formula & space group & functional & result \\
\hline
Ag₄BaBr₆ & #121 & r2SCAN+rVV10 & m*_DOS (electrons) 0.35 m_e; effective density of states for electrons at T = 300 K 5.3e+18 cm^-3; E_CB2 − E_CB1 1.24 eV; hole effective mass 1.8 m_e; mdh* 5.0 m_e; effective density of states in the valence band at 300 K 2.8e+20 cm^-3 \\
BiBa₃As & #14 & r2SCAN+rVV10 & m*_DOS (electrons) 0.26 m_e; effective density of states for electrons at T = 300 K 3.2e+18 cm^-3; E_CB2 − E_CB1 0.26 eV; hole effective mass 1.9 m_e; mdh* 5.2 m_e; effective density of states in the valence band at 300 K 3e+20 cm^-3 \\
P₄S₃ & #62 & r2SCAN+rVV10 & m*_DOS (electrons) 2.3 m_e; effective density of states for electrons at T = 300 K 8.5e+19 cm^-3; E_CB2 − E_CB1 0.00 eV; hole effective mass 3.5 m_e; mdh* 10 m_e; effective density of states in the valence band at 300 K 8.3e+20 cm^-3 \\
NiP₂O₇ & #5 & r2SCAN+U & m*_DOS (electrons) 22 m_e; effective density of states for electrons at T = 300 K 2.6e+21 cm^-3; gap to the next-higher conduction band in the same spin channel 0.03 eV; hole effective mass 5.4 m_e; mdh* 6.6 m_e; effective density of states in the valence band at 300 K 4.2e+20 cm^-3 \\